Calculated properties

1. Zn at the coincidence interface of Ru(0001) with TiN(001), most stable site, one solute atom per 1.01 nm², matched at 16:11 surface cells, rotated by 4.3°, TiN strained by 3.1% and -0.2%: r2SCAN meta-GGA (remark: an idealized interface, with no sites tried inside the TiN) shortest Zn–Ru interatomic distance involving the solute 2.49 Å, shortest Zn–Ti interatomic distance involving the solute 2.57 Å, shortest Zn–N interatomic distance involving the solute 3.24 Å, Bader charge of solute Zn 0.05 e, Voronoi volume of the Zn solute 13.6 Å³